DFT results

manganese hafnium tungsten oxide (Mn2HfWO8) (#65), substitutional S on the O site (next to 2 Mn and 1 W), substituted fraction x = 1/16 by DFT-HSE06 (remark: not the ground state; doubtful: it includes the strain energy of another functional's geometry) -> energy of substitution 3.6 eV
strontium calcium yttrium oxide (Sr3CaY2O6) (#8) by DFT-r2SCAN -> mean nearest-neighbour (NN) distance of calcium for a coordination number of 6 2.457 Å, mean nearest-neighbour (NN) distance of strontium for a coordination number of 6 2.556 Å
SrAu2SiSe4 (#23) by DFT-PBEsol -> minimum optical phonon frequency ω_min at the Γ point (imaginary modes negative) 15.36 cm^-1
Ta3Ru4Al intermetallic (#166), substitutional Nb on the Ta site (8-fold site), substituted fraction x = 1/12 by MACE-MPA-0 (machine-learned potential) -> energy of substitution 0.3 eV